Computed values

1. amorphous mixed oxide of indium, gallium and zinc in the atomic proportions 3:2:1, O atom (bonded to 1 In and 2 Ga; 3.91 Å from the defect) at an O vacancy (charge +2; the missing O was bonded to 2 In, 1 Ga and 1 Zn; nearest metals Ga at 2.0 Å, In at 2.1 Å, Zn at 2.2 Å, In at 2.2 Å and In at 3.4 Å): r²SCAN (remark: not checked against measurements; a learned potential made the glass; without the cell's charged background, about 0.2 eV higher per unit of positive charge; with the core hole its sign may differ) initial-state ΔBE(O 1s) vs. the O mean in the defect-free film -0.15 eV, ΔEB(O 1s, initial state) with respect to the same site in the defect-free cell 0.03 eV
2. corundum (aluminum(III) oxide), (Hf_{Al} + C_{O}) complex, charge 0, spin 1/2, about C1 symmetry, nucleus: O with 3 Al at 1.84 to 1.99 Å and 1 Hf at 2.06 Å, 4.05 Å from the atom with the most spin: HSE06 l = 1 component of the spin population in the atom's PAW sphere 0.020 electrons
3. Si–N bond cleavage in Si(OH)3-NHSiH3 (silicon nitride cluster model) via acid hydrolysis with aqueous H3O⁺, 1 extra explicit H2O, 1 M etchant, associative mechanism: ωB97M-V/C-PCM//B3LYP-D4 (remark: this method missed its lab check; the change with temperature is unreliable; with so few waters the barrier may be far off; ωB97M-V's Si-N barriers are far below those from measured etch rates) log10(k_Eyring/s⁻¹) per bond at 80 °C with 1 mol/L etchant 9.4, log10(k_Eyring/s⁻¹) per bond at 160 °C with 1 mol/L etchant 8.7
4. bixbyite diindium trioxide, (Zn_{In} + Ga_{In}) complex, charge 0, spin 1/2, on the In site with 6 O at a mean 2.18 Å and the In site with 6 O at a mean 2.19 Å, about C1 symmetry, nucleus: In with 6 O at 2.13 to 2.27 Å, 4.83 Å from the atom with the most spin: PBEsol on HSE06 geometries (remark: a lower, rearranged state exists; the isotropic part lacks core polarization) isotropic hyperfine coupling constant a_iso for ¹¹⁵In -43.5 MHz, axial component of the ¹¹⁵In hyperfine tensor, (A∥ − a_iso)/2 2.21 MHz
5. wurtzite AlN (P63mc), Hf on Al's site next to interstitial N, charge 0, Cs symmetry, local vibrational mode: the only one: PBEsol at r²SCAN's lattice ν_harm 1098 1/cm
6. clean Si(100)-p(2×2) with buckled dimers, band of the antisymmetric deformation of CH3 bonded to N (4 modes per cell) at the reacting site after the step SiMe3(NMe2) → SiMe3* + NMe2*, cell area 1.2 nm²: rev-vdW-DF2 (remark: not checked against measurements; the product may have lower forms) infrared band strength per cell for out-of-plane polarisation 3.8 km/mol
7. Ti-O bond breaking by aqueous HF/H3O⁺ etchant in the Ti(OSiH3)2(OH)-OSiH3 cluster model of Ti silicate, microsolvated by 3 additional H2O, c(preassociated etchant) = 1 mol/L, entering ligand first adds to the metal center: LC-ωPBE-D3(BJ)/SMD//B3LYP-D4 (remark: this method missed its lab check; the metal has fewer neighbors than in many solids, so may react far more easily than its film; the metal may hold too few waters; ωB97M-V's barriers on metals are below measured ones; forms with a further bridge, which can be much lower, were left out) Gibbs energy of activation at 25 °C taken as the largest increase from the reactants or any preceding minimum 36.3 kJ mol⁻¹, log10 of the pseudo-first-order Eyring rate constant per bond in s⁻¹ at 25 °C and 1 mol/L preassociated etchant 6.4
8. molybdenum (Im-3m), Nb_Mo at a ⟨100⟩-type edge dislocation, b = ⟨100⟩, line direction ⟨011⟩, slip plane (011), defect spacing of 8.9 Å along the line: PBEsol (remark: the same calculation in r2SCAN missed its lab check in other metals) dislocation binding energy Eb (Eb > 0 means attraction) 0.27 eV
9. rearranged form of bare monoclinic HfO2(001), then modified (O replaced by S: 11.4 per nm²), recoil ejection of S from the surface, kick along the outward normal to the S atom, which has 6 S-Hf bonds to the surface and lies 1.84 Å below the highest atom, 1.06 nm² cell at 0 K, one trajectory after a recoil of 10.09 eV: r²SCAN molecular dynamics height of the S atom above its initial position at 6.99 fs 0.54 Å, height of the S atom above its initial position at 14.35 fs 1.08 Å, height of the S atom above its initial position at 21.02 fs 1.52 Å, height of the S atom above its initial position at 30.2 fs 2.05 Å, height of the S atom above its initial position at 41.37 fs 2.58 Å, height of the S atom above its initial position at 52.92 fs 3.00 Å
10. bare Rh(111), ordered monolayer of the thiol C11H24OS (R-SH → RS* + ½ H2, R = 11-hydroxyundecyl), 4.02 molecules per nm², 1 per cell: rev-vdW-DF2 number of gauche defects in the tails 0 per cell, average number of bonds to the surface 3 per molecule, mean S_ads–Rh_surf bond length 2.49 Å
11. Ti substituting for Ru at the coincidence interface of RuAl(110) with Si-terminated 3C-SiC(111), substituting for Ru 3.2 Å from the interface plane, one solute atom per 1.64 nm², matched at 13:20 surface cells, rotated by 16.1°, SiC strained by 0.8% and -1.3%: r²SCAN (remark: not checked against measurements; an idealized interface, with no sites tried inside the SiC; the host has moments that may be an artifact) E_seg vs. substitutional solute in bulk RuAl (E_seg < 0: segregation favored) -0.08 eV
12. one Pb atom on free-standing monolayer 1H-MoS2 with Nb in place of one Mo: RPBE on r²SCAN+rVV10 geometries (remark: not checked against measurements) out-of-plane migration barrier through the layer from the landing site 8.36 eV
13. reaction Ir(CH2CHCHCH2)(Cp)* → Ir(CH2CHCCH2)(Cp)* + H* on Ir(211) precovered with 7.7 O per nm², surface cell area 1.82 nm²: harmonic transition-state theory on RPBE//rev-vdW-DF2 (remark: the barrier may be too high, as the path starts above the reactants' lowest state; may be too fast, as any rise to the separated fragments isn't counted) log10 of the unblocked reaction probability per gas-surface encounter at 300 °C (no blocking by the layer) -22.9
14. the reaction Si2Cl6* → 2 SiCl3* on Co/Si-terminated CoSi(100) precovered with 3.4 CO per nm², 1.17 nm² cell: harmonic transition-state theory on rev-vdW-DF2 (remark: this method missed its lab check on clean surfaces' barriers; only an estimate, as no saddle converged; may be too fast, as any rise to the separated fragments isn't counted) log10(k1/s⁻¹), forward step, T = 200 °C 3.9, log10(k1/s⁻¹), forward step, T = 300 °C 5.4, log10(k1/s⁻¹), forward step, T = 400 °C 6.5
15. outward hopping of O at the Si termination of TaSi2(10-12), O coverage 9.8 nm⁻² (10 per cell), least strongly bound atom, lowest-energy site at depth 2.15–4.3 Å → lowest-energy subsurface site at depth ≤ 2.15 Å, others stay on the surface: rev-vdW-DF2 (remark: not checked against measurements; the saddle leads to a state with a displaced host atom; not the effective barrier, as the route passes a lower minimum that would trap the atom) saddle-point energy relative to the initial site, ZPE not included 0.75 eV
16. amorphous In-Ga-Zn oxide (In:Ga:Zn = 2:3:1), O atom (neighbours Zn at 1.88 Å (which has 4 O), In at 2.07 Å (5 O), In at 2.09 Å (6 O)), defect-free, quenched sample 4, 1 eV broadening, energy scale calibrated to ZnO's measured peak: r²SCAN with a full core hole (remark: not checked against measurements; a learned potential made the glass) oxygen K-edge photoabsorption cross section at peak 1 of 4 0.99 Mb, oxygen K-edge photoabsorption cross section at peak 2 of 4 0.60 Mb, σ_peak (O K-edge XAS, peak 3 of 4) 0.61 Mb, O K-edge NEXAFS peak height (absolute cross section, 4th of 4 peaks) 0.48 Mb